DFT results

crystal  space group  method  volume [Å³ per atom]
Sc2CoAl4Si2  I4/mmm  r2SCAN  16.4
Ba$_{2}$Cm(BO$_{3}$)$_{2}$Cl  No. 11  r2SCAN  16.7
intermetallic Ca$_{3}$Rh$_{2}$Sn$_{7}$  No. 65  r2SCAN  25.1
intermetallic Zr$_{6}$NiRu$_{5}$  No. 71  r2SCAN  17.2